Computed values

Compound  Space group  Theory  Remark  ΔH$_{f}$ [eV atom⁻¹]
Ag2NaAsSe4  I-4  SevenNet-0 (machine-learned potential)  -  -0.28
Ca$_{2}$RhN$_{2}$  I4/mmm  r2SCAN+rVV10  -  -0.78
Sr$_{2}$Sc$_{2}$InGa  Imma  rev-vdW-DF2  -  -0.37
Pt$_{7}$Zn  Fm$\bar{3}$m  rev-vdW-DF2  -  -0.19
In$_{3}$GaP$_{2}$As$_{2}$  Cm  DFT (r2SCAN)  -  -0.39
Cu$_{3}$In$_{2}$GaTe$_{6}$  Cm  DFT (PBEsol)  -  -0.18
Hf$_{3}$NbS$_{8}$  P$\bar{3}$m1  PET-OMat-S (machine-learned potential)  doubtful: it includes the strain energy of another functional's geometry  -1.40
Ga$_{3}$PAs$_{2}$  Imm2  DFT (r2SCAN)  -  -0.47
Au$_{2}$HgGeTe$_{4}$  I$\bar{4}$2m  r2SCAN+D3(BJ)  doubtful: it includes the strain energy of another functional's geometry  -0.04
BaYPd$_{2}$Al$_{4}$  Amm2  BEEF-vdW  -  -0.56
LiAl$_{2}$TaO$_{6}$  Pnnm  MACE-MPA-0 (machine-learned potential)  -  -2.90
VTi3C4  I4/mmm  hybrid DFT (HSE06)  -  -0.91
Sc$_{4}$GeSe$_{2}$Te  P2/m  DFT (PBEsol)  -  -1.39
ScRhZn4  F-43m  mBEEF  -  -0.53
AgCoSe2  I-42d  DFT (r2SCAN)  -  -0.16
CaCdZn2Te4  P-4m2  PET-OMat-S (machine-learned potential)  -  -0.67